{"compound": "hexagonal Cr2 Sb1 Te1", "space_group": "P6̄m2", "system": "(0001) biaxial strain, ε = +2.4%", "method": "HSE", "largest atomic spin magnetic moment [Bohr magnetons]": 3.792}